DFT results

When the N$_\text{O}$–H$_\text{i}$ pair in HfO$_2$ (space group Pca2$_1$, #29) (charge -1, spin 1/2, on the O site with 3 Hf at a mean 2.10 Å, about C1 symmetry, nucleus: H with 1 N at 1.02 Å and 2 Hf at 2.37 to 2.41 Å, part of the defect, 2.76 Å from the atom with the most spin) is calculated with r2SCAN on HSE06 geometries (remark: this charge is never the stable one; the electron may be partly the host's own), the ¹H Fermi contact coupling is 1.49 MHz, the ¹H anisotropic hyperfine constant b (A∥ = a + 2b) is 1.33 MHz and the net spin within the atom's Voronoi cell is 0.005 electrons.